{"compound": "NiAs-type nickel bismuthide", "space_group": "P63/mmc, no. 194", "system": "(11-20) single crystal, in-plane transport perpendicular to [0001], fully diffuse surface scattering (p = 0)", "method": "r2SCAN + a Boltzmann size-effect model", "remark": "not checked against measurements; its bulk resistivity comes from a calculation that missed its lab check", "square-wire resistivity at 295 K (5 nm wide) [μΩ cm]": 28.0, "square-wire resistivity at 295 K (10 nm wide) [μΩ cm]": 18.7, "square-wire resistivity at 295 K (20 nm wide) [μΩ cm]": 13.9}
{"compound": "SrNi3Ge2", "space_group": "P63/mmc, no. 194", "system": "orientation-averaged, single crystal, diffuse surface scattering (p = 0)", "method": "r2SCAN + a Boltzmann size-effect model", "remark": "not checked against measurements; its bulk resistivity comes from a calculation that missed its lab check", "square-wire resistivity at 295 K (5 nm wide) [μΩ cm]": 208, "square-wire resistivity at 295 K (10 nm wide) [μΩ cm]": 138, "square-wire resistivity at 295 K (20 nm wide) [μΩ cm]": 102, "square-wire resistivity at 295 K (50 nm wide) [μΩ cm]": 80.8}
{"compound": "Al2CuMg", "space_group": "Cmcm, no. 63", "system": "J ∥ [1-10] on (110), single crystal, Fuchs-Sondheimer-type diffuse surfaces with p = 0", "method": "r2SCAN + a Boltzmann size-effect model", "remark": "not checked against measurements; its bulk resistivity comes from a calculation that missed its lab check", "square-wire resistivity at 295 K (5 nm wide) [μΩ cm]": 39.9, "square-wire resistivity at 295 K (10 nm wide) [μΩ cm]": 24.0, "square-wire resistivity at 295 K (20 nm wide) [μΩ cm]": 15.9}
{"compound": "B19 MoRh", "system": "J ∥ [100] on (011), single crystal, Fuchs-Sondheimer-type diffuse surfaces with p = 0", "method": "PBEsol + a Boltzmann size-effect model", "remark": "not checked against measurements; its bulk resistivity comes from a calculation that missed its lab check; the lattice has imaginary phonons at 295 K in one or more functionals", "square-wire resistivity at 295 K (5 nm wide) [μΩ cm]": 21.5, "square-wire resistivity at 295 K (10 nm wide) [μΩ cm]": 16.6, "square-wire resistivity at 295 K (20 nm wide) [μΩ cm]": 14.0}
{"compound": "CrB-type tantalum monoboride", "system": "orientation-averaged, single crystal, diffuse surface scattering (p = 0)", "method": "RPBE + a Boltzmann size-effect model", "remark": "not checked against measurements; its bulk resistivity comes from a calculation that missed its lab check", "square-wire resistivity at 295 K (5 nm wide) [μΩ cm]": 39.7, "square-wire resistivity at 295 K (10 nm wide) [μΩ cm]": 24.8, "square-wire resistivity at 295 K (20 nm wide) [μΩ cm]": 17.1, "square-wire resistivity at 295 K (50 nm wide) [μΩ cm]": 12.5}
{"compound": "D022 NbPd3", "system": "J ∥ [010] on (100), single crystal, Fuchs-Sondheimer-type diffuse surfaces with p = 0", "method": "r2SCAN + a Boltzmann size-effect model", "remark": "not checked against measurements; its bulk resistivity comes from a calculation that missed its lab check", "square-wire resistivity at 295 K (5 nm wide) [μΩ cm]": 29.8, "square-wire resistivity at 295 K (10 nm wide) [μΩ cm]": 21.0, "square-wire resistivity at 295 K (20 nm wide) [μΩ cm]": 16.2}
{"compound": "Ti2PbC MAX phase", "system": "J ∥ [-12-10] on (10-10), single crystal, Fuchs-Sondheimer-type diffuse surfaces with p = 0", "method": "r2SCAN + a Boltzmann size-effect model", "remark": "not checked against measurements; its bulk resistivity comes from a calculation that missed its lab check", "square-wire resistivity at 295 K (5 nm wide) [μΩ cm]": 29.5, "square-wire resistivity at 295 K (10 nm wide) [μΩ cm]": 21.9, "square-wire resistivity at 295 K (20 nm wide) [μΩ cm]": 18.1}
{"compound": "MgAlSi", "space_group": "Pnma", "system": "(111) top surface, current in that plane and perpendicular to [1-10], single crystal with fully diffuse surfaces", "method": "r2SCAN + a Boltzmann size-effect model", "remark": "not checked against measurements; its bulk resistivity comes from a calculation that missed its lab check", "square-wire resistivity at 295 K (5 nm wide) [μΩ cm]": 38.3, "square-wire resistivity at 295 K (10 nm wide) [μΩ cm]": 24.5, "square-wire resistivity at 295 K (20 nm wide) [μΩ cm]": 17.6}
{"compound": "L10 PtCd", "system": "(001) single crystal, in-plane transport perpendicular to [100], fully diffuse surface scattering (p = 0)", "method": "r2SCAN + a Boltzmann size-effect model", "remark": "not checked against measurements; its bulk resistivity comes from a calculation that missed its lab check", "square-wire resistivity at 295 K (5 nm wide) [μΩ cm]": 36.6, "square-wire resistivity at 295 K (10 nm wide) [μΩ cm]": 20.8, "square-wire resistivity at 295 K (20 nm wide) [μΩ cm]": 12.7}
{"compound": "HfCo2Si2", "space_group": "I4/mmm", "system": "(101) top surface, current along [010], single crystal with fully diffuse surfaces", "method": "r2SCAN + a Boltzmann size-effect model", "remark": "not checked against measurements; its bulk resistivity comes from a calculation that missed its lab check", "square-wire resistivity at 295 K (5 nm wide) [μΩ cm]": 54.7, "square-wire resistivity at 295 K (10 nm wide) [μΩ cm]": 36.8, "square-wire resistivity at 295 K (20 nm wide) [μΩ cm]": 27.2}
{"compound": "YCu2Si2", "space_group": "I4/mmm, no. 139", "system": "(110) single crystal, in-plane transport perpendicular to [1-10], fully diffuse surface scattering (p = 0)", "method": "r2SCAN + a Boltzmann size-effect model", "remark": "not checked against measurements; its bulk resistivity comes from a calculation that missed its lab check", "square-wire resistivity at 295 K (5 nm wide) [μΩ cm]": 36.2, "square-wire resistivity at 295 K (10 nm wide) [μΩ cm]": 23.1, "square-wire resistivity at 295 K (20 nm wide) [μΩ cm]": 16.2}
{"compound": "ScRu3C", "space_group": "Pm-3m, no. 221", "system": "orientation-averaged, single crystal, diffuse surface scattering (p = 0)", "method": "RPBE + a Boltzmann size-effect model", "remark": "not checked against measurements; its bulk resistivity comes from a calculation that missed its lab check", "square-wire resistivity at 295 K (5 nm wide) [μΩ cm]": 46.2, "square-wire resistivity at 295 K (10 nm wide) [μΩ cm]": 32.6, "square-wire resistivity at 295 K (20 nm wide) [μΩ cm]": 25.7, "square-wire resistivity at 295 K (50 nm wide) [μΩ cm]": 21.7}
{"compound": "L12 Al3Li", "system": "J ∥ [100] on (001), single crystal, Fuchs-Sondheimer-type diffuse surfaces with p = 0", "method": "r2SCAN + a Boltzmann size-effect model", "remark": "not checked against measurements; its bulk resistivity comes from a calculation that missed its lab check", "square-wire resistivity at 295 K (5 nm wide) [μΩ cm]": 21.8, "square-wire resistivity at 295 K (10 nm wide) [μΩ cm]": 13.1, "square-wire resistivity at 295 K (20 nm wide) [μΩ cm]": 8.65}
{"compound": "LuPd2Si2", "space_group": "I4/mmm, no. 139", "system": "(100) single crystal, in-plane transport perpendicular to [010], fully diffuse surface scattering (p = 0)", "method": "r2SCAN + a Boltzmann size-effect model", "remark": "not checked against measurements; its bulk resistivity comes from a calculation that missed its lab check", "square-wire resistivity at 295 K (5 nm wide) [μΩ cm]": 20.9, "square-wire resistivity at 295 K (10 nm wide) [μΩ cm]": 15.0, "square-wire resistivity at 295 K (20 nm wide) [μΩ cm]": 12.0}
{"compound": "hexagonal rhenium diboride", "system": "J ∥ [-12-10] on (10-10), single crystal, Fuchs-Sondheimer-type diffuse surfaces with p = 0", "method": "r2SCAN + a Boltzmann size-effect model", "remark": "not checked against measurements; its bulk resistivity comes from a calculation that missed its lab check", "square-wire resistivity at 295 K (5 nm wide) [μΩ cm]": 44.1, "square-wire resistivity at 295 K (10 nm wide) [μΩ cm]": 28.3, "square-wire resistivity at 295 K (20 nm wide) [μΩ cm]": 20.2}